DFT results

We ran r2SCAN on tetragonal La<sub>2</sub>Ir<sub>4</sub>AlSi<sub>3</sub> (P-4m2) and found that its bulk elastic modulus is 170 GPa.

When orthorhombic Mg<sub>5</sub>Ga (Cmmm) is calculated with r2SCAN, the (ρλ)_max (worst transport axis) is 10.2 ×10⁻¹⁶ Ω m².

When monoclinic Mn<sub>2</sub>NbTe<sub>3</sub> (P2<sub>1</sub>/m) is calculated with r2SCAN+rVV10, the mean atoms-in-molecules (AIM) charge on Mn is 0.65 e, the mean atoms-in-molecules (AIM) charge on Nb is 0.97 e and the mean atoms-in-molecules (AIM) charge on Te is -0.76 e.

When trigonal Rb<sub>3</sub>CaHg<sub>2</sub>F<sub>9</sub> (P-3m1) is calculated with r2SCAN, the in-plane (ab) electron effective mass is 0.50 mₑ and the electron effective mass along the c axis is 0.74 mₑ.

We ran r2SCAN+U on Ti2OF5 (P3221) and found that its local magnetic moment on Ti is 0.38 Bohr magnetons and its local magnetic moment on O is -0.12 Bohr magnetons.

When orthorhombic MnSn<sub>2</sub>TeO<sub>8</sub> (Cmmm) is calculated with r2SCAN+U, the mean atoms-in-molecules (AIM) charge on Mn is 1.63 e, the mean atoms-in-molecules (AIM) charge on Sn is 2.59 e, the mean atoms-in-molecules (AIM) charge on Te is 3.44 e and the mean atoms-in-molecules (AIM) charge on O is -1.28 e.

We ran r2SCAN on the 119Sn Mössbauer spectrum of tetragonal Ba<sub>2</sub>Au<sub>3</sub>ZnSn<sub>4</sub> (P-4m2) and found that its average Mössbauer isomer shift (IS) referenced to CaSnO<sub>3</sub> or SnO<sub>2</sub> is 2.09 mm/s.

We ran r2SCAN on Zr4NiIr (I422) and found that its ω<sub>p</sub> is 3.08 eV, its r.m.s. Fermi speed is 2.45 ×10⁵ m/s, its figure of merit ρ<sub>0λ</sub> is 13.7 ×10⁻¹⁶ Ω m², its minimum plasma energy ħω_p is 2.86 eV, its maximum Drude plasma frequency is 3.19 eV and its resistivity–mean free path product along the best axis is 12.7 ×10⁻¹⁶ Ω m².

We ran r2SCAN on Sr3Zn6Sn5 (Pmmn) and found that its average Bader volume of Sr is 20.3 Å3, its average Bader volume of Zn is 19.6 Å3 and its average Bader volume of Sn is 32.4 Å3.

When orthorhombic Ti<sub>2</sub>Ga<sub>2</sub>Al (Cmc2<sub>1</sub>) is calculated with r2SCAN, the (ρλ)_max (worst transport axis) is 26.1 ×10⁻¹⁶ Ω m².

When orthorhombic MgCrBO<sub>4</sub> (Pnma) is calculated with r2SCAN+U, the distance to the convex hull is 0.0 meV/atom and the crystallographic density D<sub>x</sub> is 3.94 g cm⁻³.

When monoclinic MgPd<sub>4</sub>Pt<sub>2</sub> (C2/m) is calculated with r2SCAN, the R at λ = 450 nm is 64 %, the R at λ = 550 nm is 69 %, the R at λ = 633 nm is 72 % and the R at λ = 650 nm is 72 %.